According to DFT (r2SCAN), YMnFeO4 (#91) has a computed band gap Eg of 1.04 eV.

At the DFT (r2SCAN) level, ScAl7O12 (#7) shows a bulk modulus of 238 GPa.